First-principles data

Calculations on Ta4Ge3Sn (space group Pm) with HSE06 yield a min. optical phonon freq. at Γ (imag. as negative) of -82.09 cm^-1.
With r²SCAN, we obtain for TaBa2RbO5 (space group Immm) ((010) biaxial strain, ε = +1.6%) a min. optical phonon freq. at Γ (imag. as negative) of -72.32 cm^-1, an average high-frequency dielectric constant of 3.837 and a zero-frequency electronic refractive index (directional average) of 1.959.
Calculations on Au2SnBr6 (space group R-3) (at 4 GPa) with optB88-vdW yield a min. optical phonon freq. at Γ (imag. as negative) of 36.07 cm^-1.
With r²SCAN, we obtain for Zn4HgS4Te (space group R3m) a min. optical phonon freq. at Γ (imag. as negative) of 26.05 cm^-1.
With r²SCAN+rVV10, we obtain for HfSeTe (space group P3m1) (at 3 GPa) a min. optical phonon freq. at Γ (imag. as negative) of 99.41 cm^-1.
With rev-vdW-DF2, we obtain for BiAuTe2 (space group R-3m) a min. optical phonon freq. at Γ (imag. as negative) of 58.53 cm^-1.
With HSE06, we obtain for KRbTl2O2 (space group Cm) a min. optical phonon freq. at Γ (imag. as negative) of 49.22 cm^-1.
Calculations on Mg2STe (space group P3m1) (-2% uniaxial strain along [0001]) with PBEsol yield a min. optical phonon freq. at Γ (imag. as negative) of 27.82 cm^-1.
With PET-OMat-S (machine-learned potential), we obtain for In2AsN (space group P4/mmm) a min. optical phonon freq. at Γ (imag. as negative) of -191.4 cm^-1.
With SevenNet-l3i5 (machine-learned potential), we obtain for LiSr2NS (space group P4/mmm) a min. optical phonon freq. at Γ (imag. as negative) of 53.57 cm^-1.
Calculations on Sb3AsNb4O16 (space group P1) with MACE-MPA-0 (machine-learned potential) yield a min. optical phonon freq. at Γ (imag. as negative) of 41.75 cm^-1.
With HISS, we obtain for SrMn2P2 (space group P-3m1) (remark: doubtful: it relaxed to a cell whose proportions differ from the given one's by over 8%) a min. optical phonon freq. at Γ (imag. as negative) of 116.1 cm^-1.
With PET-OMat-S (machine-learned potential), we obtain for CoTi2 (space group I4/mcm) a min. optical phonon freq. at Γ (imag. as negative) of 107.4 cm^-1.
With PET-OMat-S+D3(BJ) (machine-learned potential), we obtain for Bi3SbSe2Te4 (space group R3m) (-0.75% uniaxial deformation along [1-100]) a min. optical phonon freq. at Γ (imag. as negative) of 19.29 cm^-1.
Calculations on Sr2AsBr (space group R-3m) ((0001) biaxial strain, ε = +1.2%) with r²SCAN yield a min. optical phonon freq. at Γ (imag. as negative) of 63.47 cm^-1, an average high-frequency dielectric constant of 5.071 and a zero-frequency electronic refractive index (directional average) of 2.252.
With PBEsol, we obtain for TaNaF6 (space group P42/mcm) a min. optical phonon freq. at Γ (imag. as negative) of 30.70 cm^-1, an average high-frequency dielectric constant of 2.155, a zero-frequency electronic refractive index (directional average) of 1.468 and a birefringence (ne − no) of 0.007.